| Crystal | Space group | Functional | Result | observed |
|---|---|---|---|---|
| Cs2UF7 | P2_1/c | HSE06 | theoretical Eg^dir 3.33 eV; theoretical band gap with SOC 3.03 eV | - |
| CuCdGaS3 | C222_1 | HSE06+D3 | theoretical Eg^dir 2.04 eV; theoretical band gap with SOC 2.04 eV; mass per unit volume 4.69 g/cm3; decomposition energy (negative if stable) 21 meV per atom | - |
| Ta2W2O11 | R-3m | HSE06 | theoretical Eg^dir 4.33 eV; theoretical band gap with SOC 4.18 eV | - |
| Sr2MgTeO6 | I4/m | HSE06 | theoretical Eg^dir 4.70 eV; theoretical band gap with SOC 4.70 eV | - |
| Bi2O2Se | I4/mmm | HSE06 | theoretical Eg^dir 2.19 eV; theoretical band gap with SOC 0.87 eV; mass per unit volume 9.55 g/cm3; decomposition energy (negative if stable) -29 meV per atom | - |
| Ga2Si2O7 | C2/m | HSE06 | theoretical Eg^dir 5.69 eV; theoretical band gap with SOC 5.69 eV | - |
| Sr2Zr7O16 | R-3 | r²SCAN0 | theoretical Eg^dir 7.06 eV; mass per unit volume 5.66 g/cm3; decomposition energy (negative if stable) -7 meV per atom | - |
| γ-Sr3WO6 | - | HSE06 | theoretical Eg^dir 4.67 eV; mass per unit volume 6.29 g/cm3; decomposition energy (negative if stable) -34 meV per atom | - |
| In3AsSe3 | Cm | HSE06 | theoretical Eg^dir 0.93 eV | - |
| MgCd3O4 | P-43m | HSE06 | theoretical Eg^dir 1.84 eV | - |
| RuO4 | C2/c | HSE06 | theoretical Eg^dir 3.62 eV | - |
| cubic ZnTe | - | HSE06 | theoretical Eg^dir 2.30 eV | band gap = 2.2 eV (cubic, 298 K) |
| Tl2Cu2Zr3S8 | C2/m | HSE06 | theoretical Eg^dir 1.73 eV; theoretical band gap with SOC 1.64 eV | - |
| Bi2MnScO6 | C2/c | HSE06 | theoretical Eg^dir 3.46 eV; mass per unit volume 7.79 g/cm3; decomposition energy (negative if stable) 50 meV per atom | - |
| Ca2Fe7O11 | C2/m | r²SCAN+U+rVV10 | theoretical Eg^dir 1.04 eV | - |
| Bi2TeS5 | P2_1/m | HSE06 | theoretical Eg^dir 2.27 eV | - |